Computed values

r²SCAN predicts that CuAlSe2 (P3m1) (remark: without LO-TO splitting) has a highest-frequency Γ mode without LO–TO splitting of 429 1/cm. MS0 predicts that CdIn2SeTe3 (P1) has a volume of 34.7 Å^3/atom. HSE gives Ti2GaN (R-3m) (remark: without LO-TO splitting) a highest-frequency Γ mode without LO–TO splitting of 616 1/cm. AFQMC predicts that PbClI (P3m1) has a cohesive energy (E_coh) of 3.000 eV per atom.